Calculated properties

Compound  Case  Theory  Remark  Result
thermal ALD of IrAl on Al/Ir-terminated IrAl(110) from Ir(EtCp)(cod), then AlI3, then H2  doses: 10 Pa for 2 s then 100 Pa for 10 s then 100 Pa for 10 s, with 5 s purges, cod: 1,5-cyclooctadiene  a mean-field microkinetic model on RPBE//rev-vdW-DF2 (worse than guessing on published processes)  this model missed its lab check; the model has no sink for the precursor's carbon, so any that stays limits growth; no growth of IrAl; that may be false, as this functional puts deposition too far uphill  net Al loading per cycle at T = 400 °C 0.00 atoms/nm²; net Ir loading per cycle at T = 400 °C 0.00 atoms/nm²
thermal ALD of RuAl on Al-terminated RuAl(100) from Ru(tmm)(CO)3, then Al(C2H5)3  doses: 10 Pa for 2 s then 100 Pa for 10 s, with 5 s purges, tmm: trimethylenemethane  a mean-field microkinetic model on RPBE//rev-vdW-DF2 (worse than guessing on published processes)  this model missed its lab check; growth from the precursor alone may be false; the model has no sink for the precursor's carbon, so any that stays limits growth; no growth of RuAl; that may be false, as this functional puts deposition too far uphill  net Al loading per cycle at T = 100 °C 0.00 atoms/nm²; net Ru loading per cycle at T = 100 °C 0.00 atoms/nm²
thermal ALD of TiAl on Al-terminated γ-TiAl(110) from Ti(N(CH3)2)4, then Al(C2H5)3  doses: 10 Pa for 2 s then 100 Pa for 10 s, with 5 s purges  a mean-field microkinetic model on RPBE//rev-vdW-DF2 (worse than guessing on published processes)  this model missed its lab check; the model has no sink for the precursor's carbon, so any that stays limits growth; saturation is unsure, as dense layers rebuild the surface; no growth of TiAl, with solid TiC favoured; that may be false, as this functional puts deposition too far uphill  net Al loading per cycle at T = 200 °C 0.00 atoms/nm²; net Ti loading per cycle at T = 200 °C 0.00 atoms/nm²
thermal ALD cycle TiI₄ → purge → Al(C₂H₅)₃ → purge for Al₃Ti on the Al-terminated (110) surface of Al₃Ti  doses: 10 Pa for 2 s then 100 Pa for 10 s, with 5 s purges  a mean-field microkinetic model on optB88-vdW//rev-vdW-DF2 (worse than guessing on published processes)  this model missed its lab check; saturation is unsure, as dense layers rebuild the surface; no growth of Al3Ti, with solid TiC favoured; that may be false, as this functional puts deposition too far uphill; the outcome rests on a by-product's vapour pressure, which is very unsure  net Al loading per cycle at T = 200 °C 0.00 atoms/nm²; net Ti loading per cycle at T = 200 °C 0.018 atoms/nm²
thermal ALD of Al3Sc on Al/Sc-terminated Al3Sc(111) from Sc(Me-amd)Cp2, then Al(N(CH3)2)3, then H2  doses: 10 Pa for 2 s then 100 Pa for 10 s then 100 Pa for 10 s, with 5 s purges, Me-amd: N,N'-dimethylacetamidinate  a mean-field microkinetic model on r2SCAN+rVV10//rev-vdW-DF2 (worse than guessing on published processes)  this model missed its lab check; the model has no sink for the precursor's carbon, so any that stays limits growth; saturation is unsure, as dense layers rebuild the surface; no growth of Al3Sc, with solid AlN favoured; that may be false, as this functional puts deposition too far uphill  net Al loading per cycle at T = 200 °C 0.00 atoms/nm²; net Sc loading per cycle at T = 200 °C 0.00 atoms/nm²; net Al loading per cycle at T = 300 °C 0.00 atoms/nm²; net Sc loading per cycle at T = 300 °C 0.00 atoms/nm²
thermal ALD of Al3Ta on Al-terminated Al3Ta(110) from TaCl5, then Al(CH3)3  doses: 10 Pa for 2 s then 100 Pa for 10 s, with 5 s purges  a mean-field microkinetic model on rev-vdW-DF2 (worse than guessing on published processes)  this model missed its lab check; saturation is unsure, as dense layers rebuild the surface; no growth of Al3Ta, with solid C favoured; that may be false, as this functional puts deposition too far uphill  net Al loading per cycle at T = 300 °C 0.032 atoms/nm²; net Ta loading per cycle at T = 300 °C 0.059 atoms/nm²
thermally activated ALD of CoAl by successive exposure of the mixed aluminum/cobalt-terminated CoAl(110) surface to CoH(PF₃)₄, Al(N(CH₃)₂)3 and H₂  doses: 10 Pa for 2 s then 100 Pa for 10 s then 100 Pa for 10 s, with 5 s purges  a mean-field microkinetic model on RPBE//rev-vdW-DF2 (worse than guessing on published processes)  this model missed its lab check; growth from the precursor alone may be false; no growth of CoAl, with solid AlN favoured; that may be false, as this functional puts deposition too far uphill  net Al loading per cycle at T = 100 °C 0.00 atoms/nm²; net Co loading per cycle at T = 100 °C 0.00 atoms/nm²; net Al loading per cycle at T = 200 °C 0.00 atoms/nm²; net Co loading per cycle at T = 200 °C 0.00 atoms/nm²; net Al loading per cycle at T = 300 °C 0.00 atoms/nm²; net Co loading per cycle at T = 300 °C 0.00 atoms/nm²
RhAl growth by thermal ALD (RhH(PF₃)₄ → Al(CH₃CH(CH₂)CH₃)3) on RhAl(110) with Al/Rh termination  doses: 10 Pa for 2 s then 100 Pa for 10 s, with 5 s purges  a mean-field microkinetic model on optB88-vdW//rev-vdW-DF2 (worse than guessing on published processes)  this model missed its lab check; growth from the precursor alone may be false; saturation is unsure, as dense layers rebuild the surface; no growth of RhAl, with solid Rh2P favoured; that may be false, as this functional puts deposition too far uphill  net Al loading per cycle at T = 100 °C 0.00 atoms/nm²; net Rh loading per cycle at T = 100 °C 0.00 atoms/nm²
thermal ALD of CuAl2 on Al-terminated θ-CuAl2(001) from [Cu(Me-amd)]2, then Al(CH3)2Cl, then H2  doses: 10 Pa for 2 s then 100 Pa for 10 s then 100 Pa for 10 s, with 5 s purges, Me-amd: N,N'-dimethylacetamidinate  a mean-field microkinetic model on rev-vdW-DF2 (worse than guessing on published processes)  this model missed its lab check; growth from the precursor alone may be false; the precursor already loosens a ligand as it lands; the model has no sink for the precursor's carbon, so any that stays limits growth; saturation is unsure, as dense layers rebuild the surface; no growth of CuAl2, with solid AlN favoured; that may be false, as this functional puts deposition too far uphill; not yet steady  net Al loading per cycle at T = 100 °C 0.00 atoms/nm²; net Cu loading per cycle at T = 100 °C 0.00 atoms/nm²; net Al loading per cycle at T = 400 °C 0.11 atoms/nm²; net Cu loading per cycle at T = 400 °C 0.072 atoms/nm²
thermal ALD of NiAl on Al/Ni-terminated NiAl(110) from Ni(iPr-dad)2, then Al(CH3)3, then H2  doses: 10 Pa for 2 s then 100 Pa for 10 s then 100 Pa for 10 s, with 5 s purges, iPr-dad: 1,4-diisopropyl-1,4-diazabutadiene  a mean-field microkinetic model on optB88-vdW//rev-vdW-DF2 (worse than guessing on published processes)  this model missed its lab check; the model has no sink for the precursor's carbon, so any that stays limits growth; no growth of NiAl, with solid AlN favoured; that may be false, as this functional puts deposition too far uphill  net Al loading per cycle at T = 300 °C 0.017 atoms/nm²; net Ni loading per cycle at T = 300 °C 0.011 atoms/nm²